DFT results

DFT-r2SCAN gives Cs4Pd(PO4)2 in P-1 a Vzz at the P nucleus of 4.09 ×10²¹ V/m² and an EFG asymmetry parameter η at the P site of 0.80.
r2SCAN+rVV10 gives FrNa2TaSe4 in I-42m, No. 121 an electron effective mass for density of states calculations of 1.0 mₑ, an effective density of states at the conduction band edge at room temperature of 2.7e+19 cm^-3, an energy separation to the next conduction band of 0.17 eV, a hole eff. mass of 2.1 mₑ, a density of states effective mass of holes of 5.9 mₑ and a NV (300 K) of 3.6e+20 cm^-3.
DFT-HSE06 predicts that Gd3Bi2O8 in Cm, No. 8 has an electron effective mass along the lightest direction of 0.61 mₑ, a maximum electron effective mass m*e,max over all directions of 4.3 mₑ, an electron effective mass for density of states calculations of 1.6 mₑ, an effective density of states at the conduction band edge at room temperature of 5.3e+19 cm^-3, a hole eff. mass of 1.5 mₑ and a smallest principal hole effective mass of 0.61 mₑ.
DFT-r2SCAN gives Au2GeBi in R3m, No. 160 a Vzz at the Ge nucleus of 5.13 ×10²¹ V/m², an EFG asymmetry parameter η at the Ge site of 0.00, a size of the Ge NMR quadrupolar coupling CQ of 24.3 MHz, a highest-frequency Ge NQR line of 4.05 MHz, a Vzz at the Bi nucleus of -1.95 ×10²¹ V/m² and an EFG asymmetry parameter η at the Bi site of 0.00.
DFT-r2SCAN predicts that Mg3IrAg2 in Cmmm has a reflectance at 450 nm of 57 %, a reflectance at 550 nm of 62 %, a reflectance at 633 nm of 71 % and a reflectance at 650 nm of 72 %.
DFT-r2SCAN predicts that Sc2Pd6Pt in Fmmm has a shortest Sc–Pd distance of 2.69 Å and a shortest Sc–Pt distance of 2.73 Å.
DFT-r2SCAN gives NASICON-type Na4Zr2Ge3O12 a calculated VBM–CBM gap of 4.52 eV.
DFT-r2SCAN predicts that Cu3Au2 in Immm, No. 71 has a 3d-projected electron count per Cu site in the occupied bands of 9.8, a normalized first moment of the occupied Cu 3d projected density of states about EF of -2.75 eV, a 5d-projected electron count per Au site in the occupied bands of 9.8 and a normalized first moment of the occupied Au 5d projected density of states about EF of -4.66 eV.
DFT-r2SCAN gives SrCoZn in Imma, No. 74 a real part of the dielectric function at 633 nm of -2.8 and a dielectric loss factor ε″ at 633 nm wavelength of 18.
DFT-r2SCAN gives Hf3Ti2Ge3 in P63/mcm, No. 193 a plasma energy ħω_p of 2.57 eV, a root mean square (RMS) electron velocity on the Fermi surface of 3.27 ×10⁵ m/s, a ρ·λ of 25.5 ×10⁻¹⁶ Ω m², a lowest free-carrier plasma energy of 2.36 eV, a largest principal plasma frequency of 2.94 eV and a ρλ along the most favorable axis of 18.9 ×10⁻¹⁶ Ω m².
DFT-r2SCAN gives Na2MnUSe4 in P2/m, No. 10 a magnetization M of 0.88 μ_B/atom.
DFT-r2SCAN predicts that ScZnSi in Pnma has a position of the reflectivity dip of 450 nm and a reflectance at the dip of 46 %.
DFT-r2SCAN predicts that LaPdCuGa in R3m, No. 160 has a V/N of 20.3 A^3/atom.
DFT-HSE06 predicts that RbBiBeS3 in P21/m, No. 11 has a calculated Eg^dir of 2.93 eV, a calculated E_gap with SO coupling of 2.07 eV and a calculated lowest direct energy gap with spin–orbit effects of 2.41 eV.
DFT-r2SCAN predicts that Sr4Pd2Ag5 in P2/m has a real part of the dielectric function at 633 nm of -4.4 and a dielectric loss factor ε″ at 633 nm wavelength of 11.
DFT-r2SCAN predicts that Ca2MnRh4Sb3 in P-4m2, No. 115 has a maximum sphere-projected spin moment of 3.91 μ_B.
r2SCAN+rVV10 gives Y6BiSb3Te2 in C2/m, No. 12 a modulus of rigidity of 39.9 GPa, an E of 99.6 GPa, a Poisson coefficient of 0.25, a ρ of 6.36 g cm⁻³, a bulk modulus B of 65.5 GPa and a universal anisotropy index A^U of 1.3.
DFT-r2SCAN gives Ca3ZnAl3Si2 in P-62m, No. 189 a D(EF) of 0.32 per eV per atom.
r2SCAN+rVV10 predicts that Y4ScTe5 in I4/m, No. 87 has an average Y Bader charge of 1.62 e, an average Sc Bader charge of 1.50 e and an average Te Bader charge of -1.60 e.
DFT-r2SCAN predicts that Pu2ZnSi3 in Fmmm, No. 69 has a ⟨V_Bader⟩(Pu) of 21.4 Å3, a ⟨V_Bader⟩(Zn) of 16.4 Å3 and a ⟨V_Bader⟩(Si) of 19.4 Å3.
DFT-r2SCAN gives BaSnGeO5 in C2/c an enthalpy of formation of -2.25 eV/atom.
DFT-r2SCAN predicts that CsNaGeF6 in Pbcm, No. 57 has a conduction-band effective mass along c of 0.58 mₑ, an electron effective mass along a of 0.61 mₑ and a b-axis electron effective mass of 0.63 mₑ.
DFT-r2SCAN predicts that Ta5Ga2As in Fmmm, No. 69 (remark: metallic, and in good metals electrons carry most of the heat) has a bulk/shear modulus ratio of 2.12, a longitudinal wave velocity of 4.82 km/s, a transverse wave speed cT of 2.59 km/s, a Debye sound velocity vD of 2.90 km/s, a characteristic Debye temperature Θ of 339 K and a minimum lattice thermal conductivity of 0.86 W m-1 K-1.
r2SCAN+rVV10 shifted to the HSE06 gap gives C14H10O2N2Cl2 in P-1, No. 2 an energy at which direct absorption first reaches 1 per micrometre of 4.20 eV, a calculated absorption onset energy minus bandgap of 0.21 eV, an energy at which direct absorption first reaches 10 per micrometre of 4.20 eV, a coefficient of direct absorption for 589 nm light of 0.00 per μm and an ideal solar cell efficiency for a 0.5 μm thick absorber with direct absorption only of 0.0 %.